* Br₂GeSeSr₄ (#10): PBEsol (remark: without LO-TO splitting) highest zone-center phonon 172 cm⁻¹